Computed values

CsRbBr2 (Fm-3m), start: r²SCAN | GW (G0W0@r²SCAN) | calculated band gap: 7.21 eV
CoB2O4 (C2/c) | r²SCAN | maximum local magnetic moment: 2.58 μB | saturation magnetization: 0.00 T | FM stabilisation energy against the most favourable competing order: -28 meV per magnetic atom